Calculated properties

At the transition-state theory on HSE06-D3(BJ)//r2SCAN+rVV10 level, the reaction Ru(tmm)(CO)3 → Ru(tmm)(CO)2* + CO (Ru(tmm)(CO)3 = tricarbonyl(trimethylenemethane)ruthenium) at a full inhibitor layer of acetylacetone (enol) (bound by Hacac + OH* → C5H7O2* + H2O; 2.0 per nm²) on amorphous TiO2 with 4.1 OH/nm² (in-plane cell area 1.46 nm², pressure of the gas 10 Pa) (remark: not checked against measurements; an unconfirmed saddle; one patch of a glass that a learned potential made; with estimated vibrations) shows a log10 of the forward rate constant from the adsorbed state (s⁻¹) at 250 °C of -7.3.
At the r2SCAN+rVV10//rev-vdW-DF2 level, CoCp(CO) adsorbed on Co/Si-terminated CoSi(100) (remark: the same calculation in rev-vdW-DF2 missed its lab check; some starts fell apart, so it may be short-lived; the slab's lower magnetic state isn't used) shows a formation energy ΔEf with respect to solid cobalt and gaseous CH4, H2O and H2 of 6.50 eV.